Simulation summary

Q: What does HISS give for a 2D sheet of GeNi$_{5}$S$_{2}$ [I4/mmm] (2L)?
A: The near-Fermi-level density of states (DOS, window half-width ≈ 0.2 eV) is 0.353 states/eV per atom.

Task: estimate the HISS result for the (11$\bar{2}$0) surface of BiC$_{2}$GeHf$_{4}$ [P$\bar{6}$m2] (8.3 Å thick layer).
Answer: near-Fermi-level density of states (DOS, window half-width ≈ 0.2 eV) 0.307 states/eV per atom

Task: estimate the PBEsol result for Ta8W [I4/mmm].
Answer: near-Fermi-level density of states (DOS, window half-width ≈ 0.2 eV) 1.185 states/eV per atom, G$_{H}$ 79.03 GPa, modulus of elasticity (Hill average) 211.6 GPa, second-order elastic constant C$_{11}$ 319.8 GPa, second-order elastic constant C$_{12}$ 170.3 GPa and second-order elastic constant C$_{13}$ 164.8 GPa

Q: What does r²SCAN give for the (10$\bar{1}$0) surface of Co$_{2}$CuNi$_{2}$ [P$\bar{3}$m1] (4.3 Å thick layer)?
A: The near-Fermi-level density of states (DOS, window half-width ≈ 0.2 eV) is 0.978 states/eV per atom, the spin polarization P close to the Fermi level is -62.26 % and the maximum site-projected spin moment is 2.031 μB.

Task: estimate the r2SCAN+rVV10 result for the (110) surface of LiTiFePt [F-43m] (6.2 Å film) (remark: doubtful).
Answer: near-Fermi-level density of states (DOS, window half-width ≈ 0.2 eV) 0.698 states/eV per atom, spin polarization P close to the Fermi level -50.06 % and maximum site-projected spin moment 2.825 μB

Q: What does LDA give for TiV$_{5}$ [C2/m]?
A: The near-Fermi-level density of states (DOS, window half-width ≈ 0.2 eV) is 1.757 states/eV per atom.

Task: estimate the vdW-DF-cx result for the (11$\bar{2}$0) surface of Ga$_{2}$Ir$_{2}$LaSr [P$\bar{3}$m1] (6.4 Å thick layer).
Answer: near-Fermi-level density of states (DOS, window half-width ≈ 0.2 eV) 0.611 states/eV per atom

Task: estimate the LDA result for the (0001) surface of CdSb$_{2}$ [P$\bar{3}$m1] (5.5 Å thick layer) (remark: doubtful).
Answer: near-Fermi-level density of states (DOS, window half-width ≈ 0.2 eV) 0.800 states/eV per atom

Task: estimate the PBEsol result for the (010) surface of PtNi3 [C2/m] (3.9 Å film).
Answer: near-Fermi-level density of states (DOS, window half-width ≈ 0.2 eV) 1.786 states/eV per atom, spin polarization P close to the Fermi level -80.70 % and maximum site-projected spin moment 0.888 μB

Task: estimate the r²SCAN result for the (11$\bar{2}$0) surface of AlNSiTi [P6$_{3}$mc] (5.7 Å thick layer) (remark: doubtful: the cells may differ in a second way, such as a distortion that only some of them made, so their differences needn't come from the stated change).
Answer: near-Fermi-level density of states (DOS, window half-width ≈ 0.2 eV) 0.377 states/eV per atom

Q: What does PBEsol give for Zr2Si [P-62m]?
A: The near-Fermi-level density of states (DOS, window half-width ≈ 0.2 eV) is 0.776 states/eV per atom.

Task: estimate the vdW-DF2 result for the (100) surface of Ge$_{2}$Ir$_{2}$U [P4/nmm] (8.3 Å thick layer) (remark: not the ground state).
Answer: near-Fermi-level density of states (DOS, window half-width ≈ 0.2 eV) 0.885 states/eV per atom, spin polarization P close to the Fermi level 44.64 % and maximum site-projected spin moment 1.914 μB

Task: estimate the r²SCAN result for a (010) thin film of BiPd$_{4}$Pt (roughly 8 angstroms thick, using the ordered phase's crystallographic axes, outermost palladium atoms replaced by nickel).
Answer: near-Fermi-level density of states (DOS, window half-width ≈ 0.2 eV) 0.833 states/eV per atom, spin polarization P close to the Fermi level -39.27 % and maximum site-projected spin moment 0.809 μB

Task: estimate the r²SCAN result for Co$_{4}$Ga$_{3}$Zn [R$\bar{3}$m] (remark: doubtful: the cells may be in different spin or electronic states, so their differences needn't come from the stated change).
Answer: near-Fermi-level density of states (DOS, window half-width ≈ 0.2 eV) 0.301 states/eV per atom

Q: What does r²SCAN give for the (11$\bar{2}$0) surface of Al$_{3}$CoCu$_{2}$ [P3m1] (5.4 Å thick layer)?
A: The near-Fermi-level density of states (DOS, window half-width ≈ 0.2 eV) is 0.384 states/eV per atom, the spin polarization P close to the Fermi level is -9.75 % and the maximum site-projected spin moment is 1.740 μB.

Q: What does r2SCAN+SOC give for the (100) surface of HfZr5N5 [C2/m] (14.5 Å film)?
A: The near-Fermi-level density of states (DOS, window half-width ≈ 0.2 eV) is 0.429 states/eV per atom.

Q: What does PBEsol give for GaTi$_{3}$ [Pmmn]?
A: The near-Fermi-level density of states (DOS, window half-width ≈ 0.2 eV) is 0.906 states/eV per atom.

Task: estimate the optB88-vdW result for a (110) thin film of Al$_{2}$NiTa (roughly 8 angstroms thick, using the ordered phase's crystallographic axes, outermost aluminum atoms replaced by gallium).
Answer: near-Fermi-level density of states (DOS, window half-width ≈ 0.2 eV) 0.542 states/eV per atom

Task: estimate the PBEsol result for the (110) surface of Au$_{3}$Pt [P4/mmm] (6.1 Å thick layer).
Answer: near-Fermi-level density of states (DOS, window half-width ≈ 0.2 eV) 0.469 states/eV per atom

Task: estimate the PBEsol result for the (10-10) surface of CoPt5 [P-62m] (4.1 Å film).
Answer: near-Fermi-level density of states (DOS, window half-width ≈ 0.2 eV) 1.708 states/eV per atom, spin polarization P close to the Fermi level -29.79 % and maximum site-projected spin moment 2.076 μB

Q: What does LDA give for AuInSn [F$\bar{4}$3m]?
A: The near-Fermi-level density of states (DOS, window half-width ≈ 0.2 eV) is 0.338 states/eV per atom, the mean magnitude of the group velocity on the Fermi surface is 10.95 10⁵ m/s, the G$_{H}$ is 17.68 GPa, the modulus of elasticity (Hill average) is 49.59 GPa, the second-order elastic constant C$_{11}$ is 110.7 GPa and the second-order elastic constant C$_{12}$ is 72.11 GPa.

Q: What does PBEsol give for the (100) surface of Al$_{2}$EuGa$_{2}$ [I4/mmm] (8.4 Å thick layer) (remark: doubtful)?
A: The near-Fermi-level density of states (DOS, window half-width ≈ 0.2 eV) is 0.958 states/eV per atom.

Task: estimate the vdW-DF3-opt2 result for the (010) surface of GeNi$_{3}$Pd$_{2}$Si$_{3}$ [Amm2] (16.1 Å thick layer).
Answer: near-Fermi-level density of states (DOS, window half-width ≈ 0.2 eV) 0.488 states/eV per atom

Task: estimate the PBEsol result for the (110) surface of Fe$_{4}$Hf$_{3}$Ta [P4/mmm] (6.5 Å thick layer).
Answer: near-Fermi-level density of states (DOS, window half-width ≈ 0.2 eV) 1.109 states/eV per atom and maximum site-projected spin moment 0.872 μB

Task: estimate the r2SCAN+rVV10 result for the (100) surface of CaCo$_{2}$NSi$_{2}$ [I4/mmm] (5.5 Å thick layer).
Answer: near-Fermi-level density of states (DOS, window half-width ≈ 0.2 eV) 0.560 states/eV per atom

Task: estimate the TM result for the (100) surface of SbZr$_{2}$ [I4/mmm] (6.1 Å thick layer).
Answer: near-Fermi-level density of states (DOS, window half-width ≈ 0.2 eV) 1.464 states/eV per atom

Task: estimate the r2SCAN+D3(BJ) result for the (010) surface of CaLa$_{2}$Zn [Immm] (10.8 Å thick layer).
Answer: near-Fermi-level density of states (DOS, window half-width ≈ 0.2 eV) 1.083 states/eV per atom

Q: What does LDA give for the (001) surface of Ga$_{3}$La [C2/m] (20.8 Å thick layer)?
A: The near-Fermi-level density of states (DOS, window half-width ≈ 0.2 eV) is 0.308 states/eV per atom.

Task: estimate the HISS+SOC result for the (100) surface of AgBaGe$_{2}$Mg [I$\bar{4}$m2] (9.0 Å thick layer).
Answer: near-Fermi-level density of states (DOS, window half-width ≈ 0.2 eV) 0.342 states/eV per atom

Q: What does r2SCAN+rVV10 give for a sheet of TiSbSe4 [C2/m] (1 layer)?
A: The near-Fermi-level density of states (DOS, window half-width ≈ 0.2 eV) is 0.374 states/eV per atom.

Task: estimate the HSE12s+SOC result for the (100) surface of BaPtAuBiSb [P21/m] (9.8 Å film).
Answer: near-Fermi-level density of states (DOS, window half-width ≈ 0.2 eV) 0.338 states/eV per atom

Task: estimate the HSE06 result for a (010) thin film of AgAuCuSn (ca. 9 Å thick, in the ordered crystal's own setting).
Answer: near-Fermi-level density of states (DOS, window half-width ≈ 0.2 eV) 0.238 states/eV per atom